Q: What does BEEF-vdW give for a neutral selenium interstitial (Se_i) in monoclinic Pt2SSe2Te in Pm (cell size N_atoms = 24)?
A: The average DOS within approximately ±0.4 eV of the Fermi level is 0.282 states/eV per atom.

Task: estimate the SG4 result for a neutral vacant lanthanum site (Va_La) (next to 2 Al, 6 Ga and 4 La) in triclinic La3Ga3Al in P-1 (cell size N_atoms = 28).
Answer: average DOS within approximately ±0.4 eV of the Fermi level 0.718 states/eV per atom

Q: What does DFT-PBEsol give for a neutral vacant zirconium site (Va_Zr) (site 3 of 3) in monoclinic Zr8CO3 in C2/m (cell size N_atoms = 36)?
A: The average DOS within approximately ±0.4 eV of the Fermi level is 0.700 states/eV per atom.

Q: What does HSEsol give for niobium replacing zirconium (Nb_Zr) in tetragonal ZrTi3Au4 in P4mm (1 of 4 replaced)?
A: The average DOS within approximately ±0.4 eV of the Fermi level is 0.374 states/eV per atom.

Q: What does r2SCAN+SOC give for Nb substituting for Ti in NiTi in Pnma (1 in 16)?
A: The average DOS within approximately ±0.4 eV of the Fermi level is 0.891 states/eV per atom.

Q: What does DFT-PBEsol give for neutral antisite indium on the aluminum sublattice (In_Al) in monoclinic In3AlN3As in Pm (cell size N_atoms = 32)?
A: The average DOS within approximately ±0.4 eV of the Fermi level is 0.153 states/eV per atom.

Task: estimate the DFT (LDA) result for orthorhombic Pd2Au12AlIn in Cmmm.
Answer: average DOS within approximately ±0.4 eV of the Fermi level 0.325 states/eV per atom

Q: What does DFT-HSE06 give for La substituting for Ca (next to 3 Ag, 6 P and 3 Zn) in Ca3Ag2Zn2P4 in P-3m1 (1 in 9)?
A: The average DOS within approximately ±0.4 eV of the Fermi level is 0.132 states/eV per atom.

Q: What does r2SCAN+rVV10 give for zinc replacing aluminum (Zn_Al) in monoclinic Sr3Ga2Al2 in C2/m (1 of 8 replaced)?
A: The average DOS within approximately ±0.4 eV of the Fermi level is 0.602 states/eV per atom.

Task: estimate the DFT-HSE06 result for a neutral Ga vacancy (site 1 of 4) in La2AgGa10 in C2/m (26-atom cell) (remark: doubtful: the k-mesh, or the interpolation on it, may be too coarse).
Answer: average DOS within approximately ±0.4 eV of the Fermi level 0.273 states/eV per atom

Task: estimate the rMS-RPBEl result for neutral nitrogen at an interstitial site (N_i) in tetragonal SrMg2Zn2 in I4/mmm (cell size N_atoms = 25).
Answer: average DOS within approximately ±0.4 eV of the Fermi level 0.549 states/eV per atom

Task: estimate the DFT-PBEsol result for V substituting for Mo in Ta2WMo in Fm-3m (1 in 8).
Answer: average DOS within approximately ±0.4 eV of the Fermi level 0.786 states/eV per atom

Q: What does HSE12 give for titanium replacing vanadium (Ti_V) in tetragonal V4W5 in I4/mmm (25% Ti-doped)?
A: The average DOS within approximately ±0.4 eV of the Fermi level is 0.617 states/eV per atom.

Task: estimate the DFT-PBEsol result for K substituting for Cs (next to 1 Bi, 4 Cs, 3 Rb and 3 Sb) in Cs4Rb2SbBi in P-6m2 (1 in 16).
Answer: average DOS within approximately ±0.4 eV of the Fermi level 0.665 states/eV per atom

Q: What does DFT-HSE06 give for orthorhombic HfZrTi2As2 in Cmcm?
A: The average DOS within approximately ±0.4 eV of the Fermi level is 0.409 states/eV per atom.

Q: What does DFT-r2SCAN give for a neutral P interstitial in YbP in Fm-3m (32-atom cell) (remark: doubtful)?
A: The average DOS within approximately ±0.4 eV of the Fermi level is 5.266 states/eV per atom.

Q: What does optB88-vdW give for tetragonal Cu3AlS4 in I-42m?
A: The average DOS within approximately ±0.4 eV of the Fermi level is 0.623 states/eV per atom.

Q: What does DFT-PBEsol give for monoclinic Mg3Ni8Sn in Cm?
A: The average DOS within approximately ±0.4 eV of the Fermi level is 0.967 states/eV per atom.

Task: estimate the HISS result for a neutral Ni vacancy (next to 2 Ag, 1 Au, 3 In and 4 Ni) in Ni6AuAg3In2 in P3m1 (36-atom cell).
Answer: average DOS within approximately ±0.4 eV of the Fermi level 0.404 states/eV per atom

Task: estimate the DFT-r2SCAN result for AlB2 in P6/mmm.
Answer: average DOS within approximately ±0.4 eV of the Fermi level 0.117 states/eV per atom

Task: estimate the v2-sregTM result for a neutral vacant silver site (Va_Ag) in trigonal NiAgAl3 in P3m1 (cell size N_atoms = 45).
Answer: average DOS within approximately ±0.4 eV of the Fermi level 0.226 states/eV per atom

Task: estimate the r2SCAN+rVV10+SOC result for triclinic NbReS4 in P-1.
Answer: average DOS within approximately ±0.4 eV of the Fermi level 0.304 states/eV per atom

Task: estimate the r2SCAN+SOC result for monoclinic Y3RhPd2In2Sn in Cm.
Answer: average DOS within approximately ±0.4 eV of the Fermi level 0.605 states/eV per atom

Task: estimate the DFT-r2SCAN result for neutral antisite rhodium on the magnesium sublattice (Rh_Mg) in orthorhombic CaMg2Rh in Cmcm (cell size N_atoms = 32).
Answer: average DOS within approximately ±0.4 eV of the Fermi level 0.520 states/eV per atom

Q: What does v2-sregTM give for neutral antisite gallium on the titanium sublattice (Ga_Ti) in tetragonal TiIr2Ga in P4/mmm (cell size N_atoms = 32)?
A: The average DOS within approximately ±0.4 eV of the Fermi level is 0.373 states/eV per atom.

Q: What does WC give for rhombohedral Nb3Mo3PbSi in R3?
A: The average DOS within approximately ±0.4 eV of the Fermi level is 0.498 states/eV per atom.

Task: estimate the MS-PBEl result for cubic PdRh2Se4 in Fd-3m.
Answer: average DOS within approximately ±0.4 eV of the Fermi level 0.503 states/eV per atom

Task: estimate the DFT-r2SCAN result for manganese replacing iron (Mn_Fe) in tetragonal HfFe4Al8 in I4/mmm (6.25% Mn-doped).
Answer: average DOS within approximately ±0.4 eV of the Fermi level 0.441 states/eV per atom, spin polarization ratio near the Fermi energy -24.53 %, net spin magnetization integrated over the cell 25.87 μB and largest local magnetic moment (spin contribution) 2.472 μB

Task: estimate the DFT-HSE06 result for a neutral vacant strontium site (Va_Sr) in orthorhombic SrTcO3 in Imma (cell size N_atoms = 30).
Answer: average DOS within approximately ±0.4 eV of the Fermi level 0.493 states/eV per atom

Q: What does DFT (LDA) give for A15 V3Pt?
A: The average DOS within approximately ±0.4 eV of the Fermi level is 1.266 states/eV per atom.

Task: estimate the DFT-r2SCAN result for triclinic WSi5C5N in P1 (well-separated dopants).
Answer: average DOS within approximately ±0.4 eV of the Fermi level 0.422 states/eV per atom

Q: What does OFR2 give for monoclinic Ag7Cu2 in C2/m (remark: doubtful)?
A: The average DOS within approximately ±0.4 eV of the Fermi level is 0.262 states/eV per atom.